Formula, Space group, Method, Remark, Result
AgIn3La, C2/m, DFT (r2SCAN), -, "electrons per atom (filled shells, La 5d) 2.3; band centre from the Fermi level (filled shells, La 5d) -1.99 eV; electrons per atom (filled shells, La 4f) 0.1; band centre from the Fermi level (filled shells, La 4f) -1.37 eV; electrons per atom (filled shells, Ag 4d) 9.8; band centre from the Fermi level (filled shells, Ag 4d) -5.06 eV"
C5H4BrNO3, Pna21, r2SCAN + SOC, -, r2SCAN gap with the coupling 2.52 eV
zircon-type AsO4Y, -, r2SCAN + SOC, -, r2SCAN gap with the coupling 4.87 eV
Ag2BaCrSe4, I222, r2SCAN+rVV10, -, mean Bader basin volume (Ag) 21.7 Å³; mean Bader basin volume (Ba) 27.1 Å³; mean Bader basin volume (Cr) 11.7 Å³; mean Bader basin volume (Se) 31.1 Å³
Br3Ca2EuSb, P4/mmm, r2SCAN+rVV10, -, largest spin moment within a sphere 6.88 μB
CuSnZr, Pnma, DFT (r2SCAN), -, plasma frequency 3.17 eV; rms Fermi velocity 4.33 ×10⁵ m/s; resistivity times mean free path 22.4 ×10⁻¹⁶ Ω m²; lowest plasma frequency 2.55 eV; highest plasma frequency 3.98 eV; resistivity times mean free path along best axis 15.2 ×10⁻¹⁶ Ω m²
RuSc3, Cmcm, DFT (r2SCAN), -, elastic constant (C44) 24.9 GPa; elastic constant (C55) 50.4 GPa; elastic constant (C66) 40.7 GPa
Al2CrPd, P4/mmm, DFT (r2SCAN), -, "electrons per atom (filled shells, Cr 3d) 5.2; band centre from the Fermi level (filled shells, Cr 3d) -2.32 eV; electrons per atom (filled shells, Pd 4d) 9.3; band centre from the Fermi level (filled shells, Pd 4d) -4.10 eV; electrons per atom (filled shells, Al 3p) 2.2; band centre from the Fermi level (filled shells, Al 3p) -3.99 eV"
YTiIr2Al, I-4m2, DFT (r2SCAN), "metallic, and in good metals electrons carry most of the heat", bulk over shear modulus 5.72; longitudinal sound speed 4.38 km/s; transverse sound speed 1.65 km/s; mean sound speed 1.87 km/s; Debye temperature 211 K; minimum lattice thermal conductivity 0.61 W/(m K)
CaLa2Ni2, Cmmm, DFT (r2SCAN), -, volume 26.7 Å³/atom
Cl6HgIrTl, P312, r2SCAN+rVV10, -, hole mass (in the ab plane) 2.7 m_e; hole mass (along c) 1.3 m_e
BaGaPd, P213, DFT (r2SCAN), -, absorption of a small sphere in water (400 to 700 nm) 22 μm²/μm³; absorption of a small sphere in water (700 to 1350 nm) 7.5 μm²/μm³
CoGa2Mn, P4/mmm, DFT (r2SCAN), -, interband ε2 (3 eV) 18; interband ε2 (5 eV) 10
Br6CsCuRh, C2, r2SCAN+rVV10 shifted to the HSE06 gap, -, calculated onset above band gap 0.08 eV; onset of direct absorption at 10 per μm 2.37 eV; direct absorption at 589 nm 0.027 per μm; efficiency of an ideal solar cell 0.5 μm thick by direct absorption 21.1 %
LaNiSi, P63/mmc, DFT (r2SCAN), -, width of hyperbolic range 0.00 eV; mean interband ε2 from 800 to 2500 nm 37
CuS7SiTb3, P63, DFT (r2SCAN), -, electron mass (in the ab plane) 0.91 m_e; electron mass (along c) 0.68 m_e
Cu2Mg6Rh, P-3m1, DFT (r2SCAN), -, plasma frequency 6.46 eV; rms Fermi velocity 8.85 ×10⁵ m/s; resistivity times mean free path 10.7 ×10⁻¹⁶ Ω m²; lowest plasma frequency 6.07 eV; highest plasma frequency 6.65 eV; resistivity times mean free path along best axis 10.2 ×10⁻¹⁶ Ω m²
ILi2O6Sc, R3, DFT (r2SCAN), -, nearest neighbours (I–O) 1.87 Å; nearest neighbours (Li–O) 1.98 Å; nearest neighbours (Sc–O) 2.06 Å
SrPaF6, Fm-3m, DFT (r2SCAN), -, magnetisation 0.059 T
GePt5Zn2, Pbam, hybrid DFT (HSE06), -, calculated band gap 0.00 eV
CaPt2In, P63/mmc, DFT (r2SCAN), -, absorption of a small sphere in water (400 to 700 nm) 25 μm²/μm³; absorption of a small sphere in water (700 to 1350 nm) 5.2 μm²/μm³
Ba3Bi2FeO9, P-3m1, r2SCAN+U, -, "electrons per atom (filled shells, Fe 3d) 5.6; band centre from the Fermi level (filled shells, Fe 3d) -6.62 eV; electrons per atom (filled shells, O 2p) 5.1; band centre from the Fermi level (filled shells, O 2p) -3.08 eV"
HfNi2ZnAl4, I4/mmm, DFT (r2SCAN), -, mean Bader charge (Hf) 1.01 e; mean Bader charge (Ni) -2.30 e; mean Bader charge (Zn) -0.73 e; mean Bader charge (Al) 1.08 e
O4PbTi, I41md, DFT (r2SCAN), -, mean Bader basin volume (Pb) 13.5 Å³; mean Bader basin volume (Ti) 7.1 Å³; mean Bader basin volume (O) 13.1 Å³
C12H14Cl2N2O8, P-1, hybrid DFT (HSE06), -, calculated band gap 4.74 eV
NbMoO4, Cmmm, r2SCAN+U, -, distance to the next valence band of its spin 0.20 eV
Ca2O8Sn2Ti, C2/m, r2SCAN shifted to the HSE06 gap, -, refractive index at long wavelengths 1.92; electronic permittivity 3.69; refractive index at 589 nm 1.96; birefringence at long wavelengths 0.091; birefringence at 589 nm 0.106; Abbe number 30
BaPd(PO4)2, R-3, DFT (r2SCAN), -, volume 12.6 Å³/atom
B12CaLa, P4/mmm, DFT (r2SCAN), -, interband ε2 (3 eV) 5.6; interband ε2 (5 eV) 8.9
Ba2CuIn3Pt4, P-4m2, DFT (r2SCAN), -, colour CIELAB (L*) 77; colour CIELAB (a*) 3; colour CIELAB (b*) 5; colour CIELAB (C*) 6
Ba2HgO6Te, C2/m, DFT (r2SCAN), -, energy above hull 0.0 meV/atom; cohesive energy 4.32 eV/atom; density 7.57 g/cm³; formation energy with spin-orbit coupling -1.920 eV/atom
CaGa3Zn2, P6/mmm, DFT (r2SCAN), -, formation energy -0.24 eV/atom